Simulation summary

DFT (r2SCAN) run on α-Al2O3 (space group R-3c), C on O's site next to Zn on Al's site, in its lowest form at each charge (remark: the supercell may bias an open shell's anisotropy; not checked against measurements) finished: lowest eigenvalue of the elastic dipole tensor in charge state -1, with the Fermi level at the VBM (positive for lattice expansion) = 9.7 eV, intermediate principal component of the defect elastic dipole in charge state -1, Fermi energy at the valence-band maximum, positive for a defect that expands the host = 15.4 eV, maximum principal elastic dipole, charge -1, E_F − E_VBM = 0 (positive for expansion) = 25.3 eV